We ran a learned potential, on a structure that the potential relaxed and DFT didn't on LaRuC$_{2}$ in No. 38 and found that its MLIP-relaxed volume (no DFT relaxation) is 14.95 Å³ per atom, its energy of formation ΔE$_{f}$ from a machine-learned interatomic potential at the geometry optimized with that potential rather than DFT is -0.187 eV/atom and its MLIP energy above competing phases (MLIP-relaxed structure, no DFT relaxation) is 56 meV/atom.
We ran a learned potential, on a structure that the potential relaxed and DFT didn't on YBeH in No. 166 and found that its MLIP-relaxed volume (no DFT relaxation) is 14.12 Å³ per atom, its energy of formation ΔE$_{f}$ from a machine-learned interatomic potential at the geometry optimized with that potential rather than DFT is -0.326 eV/atom and its MLIP energy above competing phases (MLIP-relaxed structure, no DFT relaxation) is 131 meV/atom.
When ScBe$_{2}$H in No. 129 is calculated with a learned potential, on a structure that the potential relaxed and DFT didn't, the MLIP-relaxed volume (no DFT relaxation) is 10.26 Å³ per atom, the energy of formation ΔE$_{f}$ from a machine-learned interatomic potential at the geometry optimized with that potential rather than DFT is -0.248 eV/atom and the MLIP energy above competing phases (MLIP-relaxed structure, no DFT relaxation) is 134 meV/atom.
We ran a learned potential, on a structure that the potential relaxed and DFT didn't on Li$_{2}$YPd$_{2}$Be$_{3}$ in No. 166 and found that its MLIP-relaxed volume (no DFT relaxation) is 13.94 Å³ per atom, its energy of formation ΔE$_{f}$ from a machine-learned interatomic potential at the geometry optimized with that potential rather than DFT is -0.309 eV/atom and its MLIP energy above competing phases (MLIP-relaxed structure, no DFT relaxation) is 134 meV/atom.
We ran a learned potential, on a structure that the potential relaxed and DFT didn't on Li3Al2Nb3O12 in R3 and found that its MLIP-relaxed volume (no DFT relaxation) is 9.87 Å³ per atom, its energy of formation ΔE$_{f}$ from a machine-learned interatomic potential at the geometry optimized with that potential rather than DFT is -2.923 eV/atom and its MLIP energy above competing phases (MLIP-relaxed structure, no DFT relaxation) is 52 meV/atom.
We ran a learned potential, on a structure that the potential relaxed and DFT didn't on Ca2Al4C in F-43m and found that its MLIP-relaxed volume (no DFT relaxation) is 20.52 Å³ per atom, its energy of formation ΔE$_{f}$ from a machine-learned interatomic potential at the geometry optimized with that potential rather than DFT is -0.019 eV/atom and its MLIP energy above competing phases (MLIP-relaxed structure, no DFT relaxation) is 321 meV/atom.
When Y$_{2}$C$_{3}$O$_{9}$ in No. 8 is calculated with a learned potential, on a structure that the potential relaxed and DFT didn't, the MLIP-relaxed volume (no DFT relaxation) is 11.79 Å³ per atom, the energy of formation ΔE$_{f}$ from a machine-learned interatomic potential at the geometry optimized with that potential rather than DFT is -2.468 eV/atom and the MLIP energy above competing phases (MLIP-relaxed structure, no DFT relaxation) is 61 meV/atom.
We ran a learned potential, on a structure that the potential relaxed and DFT didn't on LaScS2 in R-3m and found that its MLIP-relaxed volume (no DFT relaxation) is 20.77 Å³ per atom, its energy of formation ΔE$_{f}$ from a machine-learned interatomic potential at the geometry optimized with that potential rather than DFT is -2.224 eV/atom and its MLIP energy above competing phases (MLIP-relaxed structure, no DFT relaxation) is 31 meV/atom.
When ErNb$_{4}$C$_{5}$ in No. 87 is calculated with a learned potential, on a structure that the potential relaxed and DFT didn't, the MLIP-relaxed volume (no DFT relaxation) is 11.64 Å³ per atom, the energy of formation ΔE$_{f}$ from a machine-learned interatomic potential at the geometry optimized with that potential rather than DFT is -0.652 eV/atom and the MLIP energy above competing phases (MLIP-relaxed structure, no DFT relaxation) is 4 meV/atom.